{"formula": "natisite-type lithium vanadyl silicate", "xc": "r2SCAN+U", "average Bader volume per Li atom [Å^3]": 3.1, "average Bader volume per V atom [Å^3]": 7.5, "average Bader volume per Si atom [Å^3]": 2.8, "average Bader volume per O atom [Å^3]": 14.6}
{"formula": "Sr2RhAg", "sg": "P4/mmm, tetragonal", "xc": "r2SCAN meta-GGA", "average Bader volume per Sr atom [Å^3]": 19.5, "average Bader volume per Rh atom [Å^3]": 31.7, "average Bader volume per Ag atom [Å^3]": 34.0}
{"formula": "Ag5Cl2F5", "sg": "P-1", "xc": "r2SCAN meta-GGA", "average Bader volume per Ag atom [Å^3]": 17.4, "average Bader volume per Cl atom [Å^3]": 23.0, "average Bader volume per F atom [Å^3]": 13.2}
{"formula": "Nb14FePt", "sg": "P4/mmm, tetragonal", "xc": "r2SCAN meta-GGA", "average Bader volume per Nb atom [Å^3]": 17.0, "average Bader volume per Fe atom [Å^3]": 16.0, "average Bader volume per Pt atom [Å^3]": 23.0}
{"formula": "rubidium manganese tribromide (RbMnBr3)", "sg": "P63cm, hexagonal", "xc": "r2SCAN+U+rVV10", "average Bader volume per Rb atom [Å^3]": 29.7, "average Bader volume per Mn atom [Å^3]": 11.8, "average Bader volume per Br atom [Å^3]": 37.3}
{"formula": "YHfGe4", "sg": "Amm2", "xc": "r2SCAN meta-GGA", "average Bader volume per Y atom [Å^3]": 15.4, "average Bader volume per Hf atom [Å^3]": 14.6, "average Bader volume per Ge atom [Å^3]": 21.8}
{"formula": "Ca3Mg2Ag4", "sg": "C2/m", "xc": "r2SCAN meta-GGA", "average Bader volume per Ca atom [Å^3]": 16.4, "average Bader volume per Mg atom [Å^3]": 11.8, "average Bader volume per Ag atom [Å^3]": 38.0}
{"formula": "SrZnZr2N4", "sg": "Cmcm", "xc": "r2SCAN meta-GGA", "average Bader volume per Sr atom [Å^3]": 16.2, "average Bader volume per Zn atom [Å^3]": 9.5, "average Bader volume per Zr atom [Å^3]": 11.1, "average Bader volume per N atom [Å^3]": 14.6}
{"formula": "TaPdB", "sg": "Cmcm, orthorhombic", "xc": "r2SCAN meta-GGA", "average Bader volume per Ta atom [Å^3]": 12.1, "average Bader volume per Pd atom [Å^3]": 16.2, "average Bader volume per B atom [Å^3]": 8.7}
{"formula": "K2CaMgAs2", "sg": "P-4m2, tetragonal", "xc": "r2SCAN+rVV10", "average Bader volume per K atom [Å^3]": 24.4, "average Bader volume per Ca atom [Å^3]": 14.5, "average Bader volume per Mg atom [Å^3]": 8.3, "average Bader volume per As atom [Å^3]": 52.2}
{"formula": "C13H10BrClN2PdS", "sg": "P-1, triclinic", "xc": "r2SCAN+rVV10", "average Bader volume per N atom [Å^3]": 11.7, "average Bader volume per H atom [Å^3]": 6.7, "average Bader volume per Pd atom [Å^3]": 21.1, "average Bader volume per C atom [Å^3]": 10.2, "average Bader volume per S atom [Å^3]": 20.2, "average Bader volume per Br atom [Å^3]": 38.0}
{"formula": "PdPt15Cu4", "sg": "P4/mmm", "xc": "r2SCAN meta-GGA", "average Bader volume per Pd atom [Å^3]": 13.4, "average Bader volume per Pt atom [Å^3]": 15.9, "average Bader volume per Cu atom [Å^3]": 9.8}
{"formula": "Hf3Pd4Sb4", "sg": "I-42m, tetragonal", "xc": "r2SCAN meta-GGA", "average Bader volume per Hf atom [Å^3]": 15.0, "average Bader volume per Pd atom [Å^3]": 22.5, "average Bader volume per Sb atom [Å^3]": 28.5}
{"formula": "Nd3CuSiS7", "sg": "P63, hexagonal", "xc": "r2SCAN meta-GGA", "average Bader volume per Nd atom [Å^3]": 18.8, "average Bader volume per Cu atom [Å^3]": 13.0, "average Bader volume per Si atom [Å^3]": 5.4, "average Bader volume per S atom [Å^3]": 26.5}
{"formula": "LiYS2", "sg": "R-3m", "xc": "r2SCAN meta-GGA", "average Bader volume per Li atom [Å^3]": 4.0, "average Bader volume per Y atom [Å^3]": 14.1, "average Bader volume per S atom [Å^3]": 31.8}
{"formula": "Ruddlesden-Popper SrGd2Al2O7", "xc": "r2SCAN meta-GGA", "average Bader volume per Sr atom [Å^3]": 14.7, "average Bader volume per Gd atom [Å^3]": 14.0, "average Bader volume per Al atom [Å^3]": 3.1, "average Bader volume per O atom [Å^3]": 12.4}